Computed values

Q: What does DFT (r2SCAN) give for a (110)-oriented surface of η-carbide Nb₃Cr₃C (top layer a half layer of Cr, then 2 Nb and, on the other side, top layer a half layer of Cr, then Nb₂Cr₃C)?
A: The surface energy averaged over both terminations is 3.12 J/m^2 and the mean tensile surface stress averaged over in-plane directions is 2.3 N/m.

Task: estimate the DFT (r2SCAN) result for a (211)-oriented surface of Mn (I-43m, No. 217) (top layer 4 Mn (out of 6 Mn), then 2 Mn and, on the other side, top layer 2 Mn (out of 6 Mn), then Mn).
Answer: surface energy averaged over both terminations 1.67 J/m^2 and mean tensile surface stress averaged over in-plane directions 1.4 N/m

Q: What does DFT (r2SCAN) give for a (11-21)-oriented surface of Sm-Rh-In compound SmRhIn (P-62m, No. 189) (top layer 2 Rh, then 2 Sm and, on the other side, top layer RhIn, then Sm)?
A: The surface energy averaged over both terminations is 1.12 J/m^2 and the mean tensile surface stress averaged over in-plane directions is 1.2 N/m.

Task: estimate the DFT (r2SCAN) result for a (101)-oriented surface of Ba₃Gd₂O₇ (barium gadolinium oxide) (I4/mmm, No. 139) (top layer Ba, then O and, on the other side, top layer O, then Ba).
Answer: surface energy averaged over both terminations 0.78 J/m^2 and mean tensile surface stress averaged over in-plane directions -0.4 N/m

Task: estimate the DFT (r2SCAN) result for a (100)-oriented surface of cubic SrHfO₃ (Pm-3m, No. 221) (top layer HfO₂, then SrO and, on the other side, top layer SrO, then HfO₂).
Answer: surface energy averaged over both terminations 1.25 J/m^2, energy of occupied surface states above the valence band maximum 0.39 eV, unoccupied surface-state depth (E_c − E_ss) 0.43 eV and mean tensile surface stress averaged over in-plane directions 1.5 N/m

Q: What does DFT (r2SCAN) give for a (10-11)-oriented surface of Mn-Pd compound MnPd₅ (P-62m, No. 189) (top layer a half layer of Mn, then Pd)?
A: The surface energy averaged over both terminations is 1.81 J/m^2 and the mean tensile surface stress averaged over in-plane directions is 1.5 N/m.

Q: What does DFT (r2SCAN) give for a (111)-oriented surface of spinel Sn₃N₄ (top layer Sn, then Sn and 3 N and, on the other side, top layer Sn, then 3 N)?
A: The surface energy averaged over both terminations is 2.22 J/m^2 and the mean tensile surface stress averaged over in-plane directions is -1.2 N/m.

Task: estimate the DFT (r2SCAN) result for a (101)-oriented surface of BiFeO₄ (bismuth iron oxide) (I4₁md, No. 109) (top layer Bi, then O and Fe and, on the other side, top layer O, then BiO₂, O and Fe).
Answer: surface energy averaged over both terminations 0.87 J/m^2 and mean tensile surface stress averaged over in-plane directions 1.9 N/m

Task: estimate the DFT (r2SCAN) result for a (0001)-oriented surface of Hf-Rh-Al compound HfRh₄Al₃ (R-3m, No. 166) (top layer Al, then Rh, Al, Rh and Hf and, on the other side, top layer Rh, then Al, Rh and Hf).
Answer: surface energy averaged over both terminations 2.10 J/m^2 and mean tensile surface stress averaged over in-plane directions 2.1 N/m

Q: What does DFT (r2SCAN) give for a (0001)-oriented surface of CaCu5-type SrCu₅ (top layer SrCu₂, then 3 Cu and, on the other side, top layer 3 Cu, then SrCu₂)?
A: The surface energy averaged over both terminations is 1.26 J/m^2 and the mean tensile surface stress averaged over in-plane directions is 1.0 N/m.

Q: What does DFT (r2SCAN) give for the (101) surface of NbBe12 (I4/mmm) (ending in half a plane of Be over Be and 4 Be and, on the other side, ending in half a plane of Be over NbBe4)?
A: The surface energy averaged over both terminations is 2.47 J/m^2 and the mean tensile surface stress averaged over in-plane directions is 1.5 N/m.

Task: estimate the r2SCAN+rVV10 result for the (211) surface of Mg3ZnSe4 (P-43m) (ending in half a plane of Mg2Se2 over MgZnSe2).
Answer: surface energy averaged over both terminations 0.79 J/m^2, energy of occupied surface states above the valence band maximum 0.45 eV and mean tensile surface stress averaged over in-plane directions 0.3 N/m

Task: estimate the DFT (r2SCAN) result for the (001) surface of Ba2PdGa10 (I4/mmm) (ending in Ga over 2 Ga and Ga and, on the other side, ending in Ba over Ga).
Answer: surface energy averaged over both terminations 0.99 J/m^2 and mean tensile surface stress averaged over in-plane directions 0.6 N/m

Task: estimate the DFT (r2SCAN) result for the (10-11) surface of Ba5Al5Sn (P-6m2) (ending in BaAl over 2 Ba and, on the other side, ending in BaAl over Ba).
Answer: surface energy averaged over both terminations 0.64 J/m^2 and mean tensile surface stress averaged over in-plane directions 0.3 N/m

Task: estimate the DFT (r2SCAN) result for a (112)-oriented surface of Hf₂Pt₂InSb (hafnium platinum indium antimonide) (I-42d, No. 122) (top layer 2 Hf, then 2 Pt and, on the other side, top layer InSb, then 2 Pt).
Answer: surface energy averaged over both terminations 1.66 J/m^2 and mean tensile surface stress averaged over in-plane directions 0.8 N/m

Task: estimate the r2SCAN+rVV10 result for a (11-1)-oriented surface of CuSn₂As₃ (copper tin arsenide) (Cc, No. 9) (top layer CuSn, then As and, on the other side, top layer 2 As, then CuSn).
Answer: surface energy averaged over both terminations 0.74 J/m^2 and mean tensile surface stress averaged over in-plane directions 0.8 N/m

Task: estimate the DFT (r2SCAN) result for a (101)-oriented surface of TiTaGe₂Sb₂ (P4mm, No. 99) (top layer Sb, then Ge).
Answer: surface energy averaged over both terminations 1.32 J/m^2 and mean tensile surface stress averaged over in-plane directions 1.9 N/m

Q: What does r2SCAN+U give for a (01-12)-oriented surface of ilmenite CoMnO₃ (top layer O, then O and Co)?
A: The surface energy averaged over both terminations is 1.43 J/m^2, the unoccupied surface-state depth (E_c − E_ss) is 0.59 eV and the mean tensile surface stress averaged over in-plane directions is 1.5 N/m.

Task: estimate the DFT (r2SCAN) result for a (001)-oriented surface of Hf-Ni-Rh compound Hf₂Ni₃Rh₃ (Pmmm, No. 47) (top layer HfNi, then NiRh and, on the other side, top layer 2 Rh, then HfNi).
Answer: surface energy averaged over both terminations 2.63 J/m^2 and mean tensile surface stress averaged over in-plane directions 2.7 N/m

Q: What does r2SCAN+rVV10 give for a (001)-oriented surface of Ge₂Sb₂Te₅ (Cm, No. 8) (top layer Te, then Te and Sb and, on the other side, top layer GeTe, then GeTe, Te and Sb)?
A: The surface energy averaged over both terminations is 0.32 J/m^2 and the mean tensile surface stress averaged over in-plane directions is 0.1 N/m.

Q: What does DFT (r2SCAN) give for a (001)-oriented surface of Cu₃AsSe₂S₂ (C2, No. 5) (top layer Cu, then Se and, on the other side, top layer Se, then Cu)?
A: The surface energy averaged over both terminations is 0.43 J/m^2 and the mean tensile surface stress averaged over in-plane directions is 0.0 N/m.

Task: estimate the DFT (r2SCAN) result for the (013) surface of Y8Si11 (Imm2) (ending in Si over Y and, on the other side, ending in Y over Si and Si).
Answer: surface energy averaged over both terminations 1.27 J/m^2 and mean tensile surface stress averaged over in-plane directions 1.1 N/m

Q: What does DFT (r2SCAN) give for a (110)-oriented surface of Ca-Mg-Zn compound Ca₅MgZn₂ (I4/mcm, No. 140) (top layer Ca₄Zn₂, then Zn and, on the other side, top layer Zn, then 2 Ca)?
A: The surface energy averaged over both terminations is 0.68 J/m^2 and the mean tensile surface stress averaged over in-plane directions is 0.2 N/m.

Q: What does DFT (r2SCAN) give for a (0001)-oriented surface of Ni₇B₃ (nickel boride) (P6₃mc, No. 186) (top layer Ni (out of 4 Ni), then 3 B and, on the other side, top layer 3 Ni (out of 4 Ni), then 3 Ni)?
A: The surface energy averaged over both terminations is 2.49 J/m^2 and the mean tensile surface stress averaged over in-plane directions is 0.3 N/m.

Task: estimate the DFT (r2SCAN) result for a (001)-oriented surface of ordered Sr₀.₀₅Ca₀.₉₅ (P4/mmm, No. 123) (top layer 2 Ca, then 2 Ca, 2 Ca, 2 Ca, 2 Ca, 2 Ca, 2 Ca, 2 Ca and 2 Ca and, on the other side, top layer SrCa, then 2 Ca).
Answer: surface energy averaged over both terminations 0.46 J/m^2 and mean tensile surface stress averaged over in-plane directions 0.2 N/m

Task: estimate the r2SCAN+rVV10 result for a (101)-oriented surface of CdZnSn₂As₄ (cadmium zinc tin arsenide) (I-4, No. 82) (top layer a half layer of As, then Zn, As and Sn and, on the other side, top layer a half layer of As, then Cd).
Answer: surface energy averaged over both terminations 0.77 J/m^2 and mean tensile surface stress averaged over in-plane directions 0.9 N/m

Q: What does DFT (r2SCAN) give for a (101)-oriented surface of Bi₂FeO₆ (bismuth iron oxide) (P4₂/mnm, No. 136) (top layer FeO, then O and, on the other side, top layer O, then BiO and BiO)?
A: The surface energy averaged over both terminations is 0.69 J/m^2 and the mean tensile surface stress averaged over in-plane directions is -0.1 N/m.

Task: estimate the DFT (r2SCAN) result for a (111)-oriented surface of AlMo₄S₈ (aluminum molybdenum sulfide) (F-43m, No. 216) (top layer Mo, then 3 S and, on the other side, top layer Al, then S).
Answer: surface energy averaged over both terminations 0.89 J/m^2 and mean tensile surface stress averaged over in-plane directions 0.0 N/m

Q: What does r2SCAN+U give for a (110)-oriented surface of Mn₃In₂Sb₃O₁₄ (C2/m, No. 12) (top layer a half layer of O, then O and, on the other side, top layer a half layer of O, then 2 O)?
A: The surface energy averaged over both terminations is 1.31 J/m^2, the unoccupied surface-state depth (E_c − E_ss) is 0.46 eV and the mean tensile surface stress averaged over in-plane directions is 3.1 N/m.

Q: What does r2SCAN+rVV10 give for a (100)-oriented surface of CdSnAs₂ (cadmium tin arsenide) (P-4m2, No. 115) (top layer SnAs, then CdAs and, on the other side, top layer CdAs, then SnAs)?
A: The surface energy averaged over both terminations is 0.75 J/m^2 and the mean tensile surface stress averaged over in-plane directions is 0.7 N/m.

Task: estimate the DFT (r2SCAN) result for a (11-21)-oriented surface of La-Pd-Cu-In compound La₃Pd₂CuIn₃ (P-62m, No. 189) (top layer 2 Pd, then 2 La and, on the other side, top layer CuIn, then La).
Answer: surface energy averaged over both terminations 0.97 J/m^2 and mean tensile surface stress averaged over in-plane directions 1.0 N/m

Task: estimate the DFT (r2SCAN) result for a (010)-oriented surface of HoPt₂Si (holmium platinum silicide) (Pnma, No. 62) (top layer HoSi, then Pt and, on the other side, top layer Pt, then Pt).
Answer: surface energy averaged over both terminations 1.90 J/m^2 and mean tensile surface stress averaged over in-plane directions 0.3 N/m